Simulation summary

TlHfS$_{2}$F in P2$_{1}$/m, #11 / r2SCAN / formation energy -2.00 eV per atom